Simulation summary

formula, symmetry, case, functional, result, lab value
tetragonal TaNb₄S₄, #87, -, DFT-PBEsol, density ρ 7.47 g/cc; decomposition energy ΔEd (compound minus competing phases) 2 meV atom⁻¹; DOS at EF 0.46 per eV per atom, -
CuInUS3, Cmcm, -, r2SCAN+rVV10, density ρ 6.13 g/cc; decomposition energy ΔEd (compound minus competing phases) 71 meV atom⁻¹; cohesive energy 4.75 eV/atom, -
orthorhombic Cd₂Zn₃O₅ (010) surface, #33, -, DFT-r2SCAN, E_surf 1.06 J/m², -
orthorhombic Ba₂Cu₅Si₂, #63, -, DFT-r2SCAN, density ρ 5.52 g/cc; decomposition energy ΔEd (compound minus competing phases) 34 meV atom⁻¹; cohesive energy 3.88 eV/atom; DOS at EF 0.32 per eV per atom, -
monoclinic KLa₂AgTe₄, #10, -, r2SCAN+rVV10, magnetic moment per atom 0.00 μ_B/atom, -
Th2MoO5, I4/m, (211) surface, DFT-r2SCAN, E_surf 1.43 J/m², -
MnP-type WP, -, -, DFT-r2SCAN, bulk elastic modulus 230 GPa, -
hexagonal LiTa₃Si₆N₁₂, #193, -, DFT-r2SCAN, density ρ 6.23 g/cc; decomposition energy ΔEd (compound minus competing phases) 116 meV atom⁻¹; cohesive energy 6.24 eV/atom; DOS at EF 0.17 per eV per atom, -
monoclinic RhIr₃Si₂, #11, -, DFT-r2SCAN, atomic volume 13.4 Å3/atom, -
hexagonal Ta₂C, #186, -, DFT-r2SCAN, magnetic moment per atom 0.00 μ_B/atom, -
cubic antiperovskite Ca₃SbN (211) surface, -, -, DFT-r2SCAN, E_surf 1.07 J/m², -
orthorhombic SiC (010) surface, #55, against: water, r2SCAN+rVV10, IE (semilocal DFT) 5.84 eV; electron affinity (semilocal DFT) 3.20 eV, "SiC (6H, P63mc): electron affinity 3.8 eV; SiC (phase not stated): ionisation energy 6.5 eV (approximate value)"
Co3Al4, Ia-3d, -, DFT-r2SCAN, atomic volume 12.7 Å3/atom, -
cubic Ac₃InN, #221, -, DFT-r2SCAN, computed band gap 0.00 eV, -
tetragonal TiCoGe, #129, -, DFT-r2SCAN, atomic volume 14.0 Å3/atom, -
triclinic YBiSc₂(BO₃)₄, #1, -, DFT-r2SCAN, EST (electron) 1.30 eV; energy of the self-trapped electron level below the conduction band edge 3.04 eV; energy gain from electron self-localization on a metal or metalloid atom 1.30 eV, -